| Crystal | Space group | Case | Theory | Remark | Result | experiment |
|---|---|---|---|---|---|---|
| NaLiTa2O6 | Pmn21 | - | r²SCAN | - | net spin moment 0.00 Bohr magnetons per atom | - |
| KAg2BS3 | Pmmn, #59 | - | r²SCAN+rVV10 | - | enthalpy of formation -0.59 eV atom⁻¹ | - |
| TaRuB | Pmma, #51 | - | GGA-PBE | - | mean atomic volume 12.3 Å3/atom | - |
| Ba3FeSbO7 | I4mm | - | r²SCAN+U | - | calculated E_gap 1.63 eV | - |
| Co2Fe2As3S5 | P1 | - | r²SCAN | - | net spin moment 0.08 Bohr magnetons per atom | - |
| Ba2SrY4O9 | R3 | - | r²SCAN | - | net spin moment 0.00 Bohr magnetons per atom | - |
| Tl2Zn2Pt3S6 | R-3m | - | HSE | - | calculated minimum vertical gap between the valence and conduction bands 1.36 eV | - |
| LiScNiSi | F-43m, #216 | - | GGA-PBE | - | modulus of rigidity 74 GPa; Young's modulus E 180 GPa | - |
| NaInS2 | Cm, #8 | - | r²SCAN+rVV10 | - | enthalpy of formation -1.07 eV atom⁻¹ | - |
| BaZnGeO4 | P6_3, #173 | - | HSE | - | enthalpy of formation -2.14 eV atom⁻¹ | - |
| KHgBO3 | C2/c | - | GGA-PBEsol | - | density ρ 4.99 g/cc | - |
| Na2Pt2In | P4/mbm, #127 | - | r²SCAN | - | mean atomic volume 21.3 Å3/atom | - |
| MnFe2Se4 | I222 | - | r²SCAN | - | enthalpy of formation -0.53 eV atom⁻¹ | - |
| Y2FeTe4 | R-3m, #166 | - | r²SCAN | - | mean atomic volume 31.9 Å3/atom | - |
| TlLuMg3S5 | R3m | - | r²SCAN+rVV10 | - | enthalpy of formation -1.65 eV atom⁻¹ | - |
| Cs6AgSbTe | Imm2, #44 | - | HSE | - | calculated minimum vertical gap between the valence and conduction bands 1.01 eV | - |
| LiCu2TaSe4 | Pma2, #28 | - | GGA-PBE | - | net spin moment 0.00 Bohr magnetons per atom | - |
| CuCr2O7 | P21 | - | r²SCAN+U | - | calculated minimum vertical gap between the valence and conduction bands 0.96 eV | - |
| Ag5BiSe4 | P2/m, #10 | - | r²SCAN+D4 | - | enthalpy of formation -0.17 eV atom⁻¹ | - |
| CaMg9O10 | Pmmm, #47 | - | PBEsol, fully quasi-harmonic | - | direction-averaged CLTE (PBEsol, full QHA, T = 300 K) 12.9 ppm/K | - |
| Ba4CoTi3O11 | I4mm | - | r²SCAN | - | density ρ 5.93 g/cc; energy relative to competing phases 53 meV/atom; E_coh 6.14 eV atom⁻¹ | - |
| BiCdO2Cl | P21/m | - | HSE06, of the electrons alone, at long wavelengths | - | refractive index n 2.010; double refraction 0.121 | - |
| Mn2TiSn | Fm-3m, #225 | - | r²SCAN | - | calculated E_gap 0.00 eV | - |
| Fe3PtN | Pm-3m, #221 | - | r²SCAN | - | net spin moment 1.75 Bohr magnetons per atom | saturation moment per atom = 1.55 μB |
| NaAgTe | Pnma, #62 | - | GGA-PBE | - | density ρ 5.54 g/cc; energy relative to competing phases -39 meV/atom; E_coh 2.56 eV atom⁻¹ | - |
| CoFe2O4 | R3m | - | r²SCAN+U | - | net spin moment 0.71 Bohr magnetons per atom | CoFe2O4 (spinel, Fd-3m): saturation moment per atom = 0.529 μB |
| Ti5SnBS3 | P6_3mc, #186 | - | GGA-PBE | - | mean atomic volume 15.3 Å3/atom | - |
| GdAl4C4 | P-3m1 | - | r²SCAN | - | enthalpy of formation -0.23 eV atom⁻¹ | - |
| RbTlO2 | R-3m, #166 | - | r²SCAN | - | density ρ 7.94 g/cc; energy relative to competing phases -65 meV/atom; E_coh 3.25 eV atom⁻¹ | - |
| KLi2Be3P3 | P6_3/mmc, #194 | compare: mixture | RPBE against the same mixture | - | RPBE formation energy with respect to the mixture of competing phases 45 meV/atom | - |
| PrZn3P3 | P6_3/mmc, #194 | - | GGA-PBE | 4f moments left out | net spin moment 0.00 Bohr magnetons per atom | - |
| BiMg2AlO6 | R3, #146 | - | r²SCAN | - | mean atomic volume 10.6 Å3/atom | - |